{"compound": "diamond (carbon)", "system": "zinc substitutional (ZnC), charge -1, spin 1/2, about C3v symmetry, nucleus: C with 4 C at 1.51 to 1.56 Å, 4.15 Å from the atom with the most spin, mean of 3 alike", "method": "r²SCAN on HSE06 geometries", "remark": "in a test radical the isotropic part was over 25% off the all-electron value", "isotropic ¹³C hyperfine coupling constant [MHz]": 4.45, "dipolar part of the ¹³C hyperfine interaction, (A∥ − A_iso)/2 [MHz]": 2.05}
{"compound": "4H-carborundum", "system": "vanadium dopant on a silicon site neighboring a phosphorus dopant on a carbon site, 4H polytype, charge +1, spin 1/2, on the quasi-cubic site of C and the quasi-cubic site of Si, about Cs symmetry, nucleus: C with 3 Si at 1.87 to 1.91 Å and 1 V at 1.89 Å, 1.89 Å from the atom with the most spin", "method": "PBEsol on HSE06 geometries", "isotropic ¹³C hyperfine coupling constant [MHz]": -11.6, "dipolar part of the ¹³C hyperfine interaction, (A∥ − A_iso)/2 [MHz]": -1.29, "atomic spin population (Voronoi partitioning) [electrons]": -0.025}